Calculated properties

[HSE] Fe3Sn [P6_3/mmc], biaxially strained by +1% in the (10-10) plane, cell otherwise fixed: calculated bandgap energy = 0.0 eV